## TiAl3 (I4/mmm), Re migration by the vacancy mechanism, starting from Re on Al's site and a vacancy of Al, whose lowest pair has Re moved to Ti's site
optB86b-vdW on r2SCAN geometries results
remark: the same calculation in r2SCAN missed its lab check
extrinsic diffusion activation energy (fixed vacancy concentration): 0.73 eV

## RhAl (Pm-3m), Cd migration by the vacancy mechanism, on Al's site, paired with a vacancy of Al
r²SCAN results
remark: this method missed its lab check
extrinsic diffusion activation energy (fixed vacancy concentration): 2.26 eV

## RuSi (Pm-3m), scandium diffusion by exchange with a vacancy, substitutional on the Si site, paired with V_Si
RPBE on r2SCAN geometries results
remark: the same calculation in r2SCAN missed its lab check
extrinsic diffusion activation energy (fixed vacancy concentration): 3.06 eV

## CoSi2 (Fm-3m), hafnium diffusion by exchange with a vacancy, initial configuration Hf on Co site plus V(Co), ground-state pair has Hf shifted to the Si site
RPBE on r2SCAN geometries results
remark: the same calculation in r2SCAN missed its lab check; a structure wasn't relaxed in its final electronic state; an upper bound
extrinsic diffusion activation energy (fixed vacancy concentration): 1.53 eV

## NbC (Fm-3m), magnesium diffusion by exchange with a vacancy, substitutional on the Nb site, paired with V_Nb
PBEsol on r2SCAN geometries results
remark: the same calculation in r2SCAN missed its lab check; the ideal crystal is unstable in this method
extrinsic diffusion activation energy (fixed vacancy concentration): 5.34 eV

## VN (P-6m2), Fe migration by the vacancy mechanism, on N's site, paired with a vacancy of N
PBEsol on r2SCAN geometries results
remark: the same calculation in r2SCAN missed its lab check; an upper bound
extrinsic diffusion activation energy (fixed vacancy concentration): 1.87 eV

## TiSi2 (Cmcm), iridium diffusion by exchange with a vacancy, substituting for Ti, with an Ti vacancy partner, cell setting a < c < b
optB86b-vdW on r2SCAN geometries results
remark: the same calculation in r2SCAN missed its lab check
extrinsic diffusion activation energy (fixed vacancy concentration): 3.76 eV

## Ti2AlN (P63/mmc), Ga migration by the vacancy mechanism, on Al's site, paired with a vacancy of Al
r²SCAN results
remark: this method missed its lab check
extrinsic diffusion activation energy (fixed vacancy concentration): 0.70 eV